First-principles data

Rh [Fm3̄m], foreign Si atom on the (111) crystal face, substitutional Si in the topmost Rh layer at the base of a close-packed step (type B, triangular microfacet), Si–Si spacing 8.0 Å along the step, unreconstructed vicinal (332) with 12.3 Å terraces; PBEsol (remark: converged only to about 0.04 eV); work-function shift Δφ with respect to the clean surface: 0.05 eV
Cu [Fm-3m], adsorbed atomic I on the (100) surface, unreconstructed, with the step along [011], on the vicinal (9 -1 1) surface with terraces 11.4 Å wide, one I per 7.6 Å of step, with I at the step, bonded to 2 Cu of the step's edge and 2 Cu of the terrace; PBEsol (remark: converged only to about 0.04 eV); work-function shift Δφ with respect to the clean surface: -0.11 eV